DFT results

(101) face of α-cristobalite (SiO2) bearing 4.9 single silanols (≡Si–OH) per square nanometre, reaction B-O-H* + AlMe3 → B-O-AlMe2* + CH4 (next cycle's ligand exchange; following O-H* + BCl3 → O-BCl2* + HCl and then O-BCl2* + H2O → O-BCl(OH)* + HCl and then O-BCl(OH)* + H2O → O-B(OH)2* + HCl; the grafted B is bonded to one O of the surface), slab area 1.63 nm² per cell | r2SCAN+rVV10 (remark: other bonds change too) | length of the newly formed Al–O bond in the product: 1.96 Å